crystal	case	functional	remark	onset of the O K-edge absorption (where the cross-section reaches 0.25 Mb) [eV]	centroid of the O K-edge absorption (over 528 to 548 eV) [eV]	peak energy of the O K-edge absorption (1st of 3 peaks) [eV]	peak energy of the O K-edge absorption (2nd of 3 peaks) [eV]	peak energy of the O K-edge absorption (3rd of 3 peaks) [eV]
In-Ga-Zn oxide (amorphous, 1:2:1 metal atomic ratio)	O atom (neighbours Ga at 1.95 Å (which has 4 O), Zn at 2.07 Å (3 O), Zn at 2.09 Å (5 O), In at 2.11 Å (4 O); 2.42 Å from the defect) at an O vacancy (charge 0; the missing O was bonded to 1 In, 1 Ga and 1 Zn; nearest metals Ga at 1.6 Å, Zn at 1.8 Å, In at 2.5 Å, Zn at 3.2 Å and Ga at 3.3 Å), 1 eV broadening, energy scale calibrated to ZnO's measured peak	LAK with a full core hole on r2SCAN geometries	such values missed their lab check; a learned potential made the glass	531.10	538.53	531.5	534.7	541.0